crystal & symmetry & theory & V/N [Å³ per atom] \\
\hline
ordered Rb$_{0.5}$K$_{0.25}$Na$_{0.25}$Br & P2/m & r2SCAN+rVV10 & 35 \\
Ra2PoBr2 & P-3m1 & r2SCAN+rVV10 & 44 \\
KCo(SO$_4$)$_2$ & C2/m & r2SCAN+U & 14 \\
NaGaCr$_4$S$_8$ & F-43m & r²SCAN & 19 \\
K$_2$NaNpCl$_6$ & P2$_1$/c & r2SCAN+rVV10 & 28 \\
ZnScInF$_6$ & P312 & r²SCAN & 17 \\
V$_3$Rh$_3$Ir$_2$ & Immm & r²SCAN & 14 \\
VPd$_6$Hg & P4/mmm & r²SCAN & 15 \\